First-principles data

amorphous InGaZnO4 of low density (5.53 g/cm³), Zn atom (neighbours O at 1.86, 1.88 and 1.89 Å; nearest metal Ga at 2.94 Å; 3.48 Å from the defect) at interstitial H (charge +1; as a hydroxyl; nearest metals Ga at 2.4 Å, In at 2.7 Å, Ga at 2.8 Å, Zn at 2.9 Å and In at 3.5 Å) | HSE06 ΔSCF on r²SCAN geometries (remark: not checked against measurements; a learned potential made the glass; without the cell's charged background, about 0.2 eV higher per unit of positive charge) | Zn 2p core-level shift (CLS) from the mean Zn binding energy in the pristine film 0.49 eV